Computed values

Calculations on ordered InSe<sub>0.75</sub>S<sub>0.25</sub> (space group #44) with r2SCAN+D3(BJ) yield a lattice constant a of 3.984 Å, a b-axis lattice constant of 33.52 Å and a cell length c of 6.898 Å. With r2SCAN meta-GGA, we obtain for Cd substituting for Cu in chalcopyrite CuInS2 (space group I-42d) (25% Cd) a lattice constant a of 5.638 Å, a cell length c of 11.38 Å, a mean distance between the dopant and its 4 nearest neighbours of 2.547 Å and a ΔV<sub>atom</sub>/V<sub>atom</sub> of 6.627 %. Calculations on As<sub>P</sub> in Y<sub>8</sub>ZnP<sub>3</sub>Te<sub>4</sub> (space group #166) (1 of 6 replaced) with r2SCAN meta-GGA yield a lattice constant a of 8.341 Å, a cell length c of 21.09 Å, a mean distance between the dopant and its 6 nearest neighbours of 2.881 Å and a ΔV<sub>atom</sub>/V<sub>atom</sub> of 0.527 %. With DFT (PBEsol), we obtain for S<sub>F</sub> (2-fold site) in lithium thallium fluoride LiTl<sub>4</sub>F<sub>5</sub> (space group #87) (1 of 15 replaced) a lattice constant a of 9.115 Å, a cell length c of 4.324 Å, a mean distance between the dopant and its 2 nearest neighbours of 2.426 Å and a ΔV<sub>atom</sub>/V<sub>atom</sub> of 1.471 %. With HSE06 hybrid DFT, we obtain for the magnesium cadmium zinc selenide MgCd<sub>2</sub>ZnSe<sub>4</sub> (space group #156) a lattice constant a of 4.232 Å, a cell length c of 13.86 Å, a density ρ of 4.869 g/cc, an average nearest-neighbor distance ⟨d<sub>NN</sub>⟩ of 2.567 Å and a shortest interatomic distance of 2.470 Å. With r2SCAN meta-GGA, we obtain for Cu substituting for Cd (site 1 of 3) in MgCd3Hg3S7 (space group P1) (1 in 6) a lattice constant a of 4.102 Å, a b-axis lattice constant of 9.242 Å, a cell length c of 10.05 Å, a mean distance between the dopant and its 4 nearest neighbours of 2.310 Å and a ΔV<sub>atom</sub>/V<sub>atom</sub> of -2.687 %. With DFT (PBEsol), we obtain for the neodymium rhodium silicide NdRhSi<sub>3</sub> (space group #107) a lattice constant a of 4.162 Å and a cell length c of 9.796 Å. With r2SCAN meta-GGA, we obtain for Bi substituting for Ge in stannite Cu2ZnGeS4 (space group I-42m) (1 in 4) a lattice constant a of 5.335 Å, a cell length c of 10.76 Å, a mean distance between the dopant and its 4 nearest neighbours of 2.607 Å and a ΔV<sub>atom</sub>/V<sub>atom</sub> of 3.345 %. Calculations on As<sub>Cr</sub> in bcc chromium metal (1 of 32 replaced) with DFT (PBEsol) yield a lattice constant a of 2.819 Å, a mean distance between the dopant and its 8 nearest neighbours of 2.494 Å and a ΔV<sub>atom</sub>/V<sub>atom</sub> of 0.471 %. With r2SCAN meta-GGA, we obtain for intermetallic WPd<sub>2</sub> (space group #139) a lattice constant a of 2.755 Å and a cell length c of 11.94 Å. With r2SCAN meta-GGA, we obtain for Ca<sub>Sc</sub> in lanthanum scandium aluminum oxide La<sub>2</sub>ScAlO<sub>6</sub> (space group #14) (1 of 4 replaced) a lattice constant a of 5.593 Å, a b-axis lattice constant of 5.587 Å, a cell length c of 9.631 Å, a mean distance between the dopant and its 6 nearest neighbours of 2.222 Å and a ΔV<sub>atom</sub>/V<sub>atom</sub> of 2.023 %. Calculations on ordered Hf<sub>0.6</sub>Ti<sub>0.4</sub>C (space group #71) with r2SCAN meta-GGA yield a lattice constant a of 3.198 Å, a b-axis lattice constant of 4.536 Å, a cell length c of 15.97 Å, a density ρ of 9.910 g/cc, an average nearest-neighbor distance ⟨d<sub>NN</sub>⟩ of 2.231 Å and a shortest interatomic distance of 2.193 Å. With r2SCAN meta-GGA, we obtain for MgScAu4Al2 (space group R-3m) a lattice constant a of 4.557 Å and a cell length c of 22.87 Å. With r2SCAN+rVV10, we obtain for the yttrium iron fluoride YFeF<sub>6</sub> (space group #12) a lattice constant a of 5.304 Å, a cell length c of 5.095 Å, a density ρ of 4.135 g/cc, an average nearest-neighbor distance ⟨d<sub>NN</sub>⟩ of 1.960 Å, a conventional-cell β of 101.4 ° and an average interlayer spacing of 3.922 Å. Calculations on In<sub>2</sub>Ga<sub>4</sub>As<sub>5</sub>Sb (space group #6) with r2SCAN meta-GGA yield a lattice constant a of 7.242 Å, a b-axis lattice constant of 4.155 Å and a cell length c of 10.22 Å. With r2SCAN+rVV10, we obtain for Bi<sub>Se</sub> (site 1 of 4) in W<sub>2</sub>CrSe<sub>4</sub>Te<sub>2</sub> (space group #156) (1 of 16 replaced) a lattice constant a of 3.386 Å, a cell length c of 21.06 Å and a mean distance between the dopant and its 3 nearest neighbours of 2.847 Å. Calculations on the cesium lutetium telluride CsLuTe<sub>2</sub> (space group #166) with r2SCAN meta-GGA yield a lattice constant a of 4.463 Å and a cell length c of 26.68 Å. With HSE06 hybrid DFT, we obtain for Lu<sub>Sc</sub> in a sheet of ScI<sub>3</sub> (scandium triiodide) (1 of 8 replaced) a lattice constant a of 7.338 Å, a separation of the outermost nuclei along the surface normal of 3.428 Å, a mean distance between the dopant and its 6 nearest neighbours of 2.978 Å and a change in the in-plane area per atom of 0.853 %. Calculations on Au<sub>Ga</sub> (5-fold site) in intermetallic La<sub>2</sub>Cu<sub>4</sub>Ga<sub>3</sub>Sn (space group #21) (1 of 9 replaced) with DFT (PBEsol) yield a lattice constant a of 6.058 Å, a b-axis lattice constant of 6.073 Å, a cell length c of 10.14 Å, a mean distance between the dopant and its 5 nearest neighbours of 2.628 Å and a ΔV<sub>atom</sub>/V<sub>atom</sub> of 0.600 %. Calculations on the sodium lithium zinc telluride NaLiZnTe<sub>2</sub> (space group #156) with r2SCAN meta-GGA yield a lattice constant a of 4.463 Å and a cell length c of 7.610 Å. With r2SCAN meta-GGA, we obtain for Cd<sub>Al</sub> in CsCl-type iron monoaluminide (1 of 16 replaced) (remark: doubtful: the cells may be in different spin or electronic states, so their differences needn't come from the stated change) a lattice constant a of 2.899 Å, a mean distance between the dopant and its 8 nearest neighbours of 2.512 Å and a ΔV<sub>atom</sub>/V<sub>atom</sub> of 5.196 %. With r2SCAN meta-GGA, we obtain for the scandium indium gallium nitride Sc<sub>5</sub>InGaN<sub>7</sub> (space group #160) a lattice constant a of 3.184 Å and a cell length c of 54.28 Å. Calculations on the gold indium oxide AuInO<sub>2</sub> (space group #166) with r2SCAN meta-GGA yield a lattice constant a of 3.325 Å, a cell length c of 18.58 Å, a density ρ of 9.630 g/cc, an average nearest-neighbor distance ⟨d<sub>NN</sub>⟩ of 2.085 Å and an average distance between In and its 6 nearest neighbours of 2.185 Å. Calculations on As substituting for Se in MgAl2Se4 (space group I-42m) (1 in 20) with DFT (PBEsol) yield a lattice constant a of 5.415 Å, a cell length c of 11.81 Å, a mean distance between the dopant and its 3 nearest neighbours of 2.489 Å and a ΔV<sub>atom</sub>/V<sub>atom</sub> of 0.099 %. Calculations on a two-dimensional crystal of ZrSeTe with r2SCAN meta-GGA yield a lattice constant a of 3.923 Å and a separation of the outermost nuclei along the surface normal of 3.299 Å. With r2SCAN meta-GGA, we obtain for intermetallic PtNi<sub>3</sub> (space group #139) a lattice constant a of 3.626 Å, a cell length c of 14.45 Å, a density ρ of 12.98 g/cc, an average nearest-neighbor distance ⟨d<sub>NN</sub>⟩ of 2.557 Å and a shortest interatomic distance of 2.557 Å. Calculations on Y2ZnSiN4 (space group Pm) with DFT (PBEsol) yield a lattice constant a of 5.140 Å, a b-axis lattice constant of 3.384 Å, a cell length c of 6.837 Å, a density ρ of 4.574 g/cc, an average nearest-neighbor distance ⟨d<sub>NN</sub>⟩ of 1.925 Å and an average distance between Si and its 5 nearest neighbours of 2.067 Å. Calculations on a film, in (001) orientation, of intermetallic Co<sub>2</sub>Ni (approximately 10 Å thick, {100} in cubic notation) with DFT (PBEsol) yield a lattice constant a of 3.473 Å, a b-axis lattice constant of 3.473 Å, an average nearest-neighbor distance ⟨d<sub>NN</sub>⟩ of 2.408 Å and a separation of the outermost nuclei along the surface normal of 8.509 Å. Calculations on the lithium barium strontium antimonide Li<sub>2</sub>BaSrSb<sub>2</sub> (space group #164) with HSE06 hybrid DFT yield a lattice constant a of 4.854 Å, a cell length c of 8.762 Å, a density ρ of 4.480 g/cc, an average nearest-neighbor distance ⟨d<sub>NN</sub>⟩ of 3.043 Å and a shortest interatomic distance of 2.806 Å. With r2SCAN meta-GGA, we obtain for In substituting for Ge (site 1 of 3) in La2Cu3MnGe4 (space group C222) (1 in 12) a lattice constant a of 6.050 Å, a b-axis lattice constant of 6.030 Å, a cell length c of 10.31 Å, a mean distance between the dopant and its 4 nearest neighbours of 2.603 Å and a ΔV<sub>atom</sub>/V<sub>atom</sub> of 1.264 %. Calculations on Ba<sub>2</sub>ZnSi<sub>2</sub>SO<sub>6</sub> (space group #1) (distant dopant pair) with HSE06 hybrid DFT yield a lattice constant a of 7.027 Å, a b-axis lattice constant of 7.035 Å, a cell length c of 8.811 Å and a closest separation of the S atom pair of 4.029 Å. Calculations on Zr<sub>Nb</sub> (site 1 of 5) in intermetallic Nb<sub>14</sub>MoRh (space group #123) (1 of 28 replaced) with r2SCAN meta-GGA yield a lattice constant a of 6.540 Å, a cell length c of 6.578 Å, a mean distance between the dopant and its 8 nearest neighbours of 2.892 Å and a ΔV<sub>atom</sub>/V<sub>atom</sub> of 0.657 %.